Compound & System & Theory & Remark & Result \\
\hline
H-terminated Si(110) (one H per top-layer Si atom) & reaction Si-H* + Hf(MeCp)2Me(OMe) → Si-Hf(MeCp)2(OMe)* + CH4 (Hf(MeCp)2Me(OMe) = methoxo(methyl)bis(methylcyclopentadienyl)hafnium), A = 1.25 nm², P = 10 Pa & transition-state theory on optB88-vdW//r2SCAN+rVV10 & r2SCAN+rVV10 missed its lab check on sticking probabilities & Arrhenius activation energy of the reaction from the adsorbed state (250 °C) 1.51 eV; log10 of the rate constant of the reaction from the adsorbed state in s⁻¹ (250 °C) -2.7; log10 of the reverse rate constant in s⁻¹ (250 °C) -3.4; log10 of the reaction probability per collision (250 °C) -14.0 \\
Cl-terminated monoclinic HfO$_{2}$($\bar{1}$11) (2.3 terminal and 6.9 bridging Cl nm⁻²) & aniline adsorbed, cell footprint 1.31 nm² & r2SCAN+rVV10 & includes the strain of a crowded layer & shortest distance from the molecule's N to the surface's Hf 3.46 Å; net Bader charge of the adsorbed molecule 0.07 e \\